We ran DFT-PBEsol on RhCo (P3m1) and found that its formation energy is 0.08 eV per atom.
When PbGa2O4 (Ama2) is calculated with HSE06@PBE, the calculated direct band gap is 4.774 eV.
We ran WC on Mn2NiZnAl4 (Pmmm) (remark: doubtful: it includes the strain energy of another functional's geometry) and found that its formation energy is -0.26 eV per atom.
We ran DFT (LDA) on SiMoN2H4 (Amm2) and found that its harmonic mean of the directional hole effective masses is 0.870 m₀.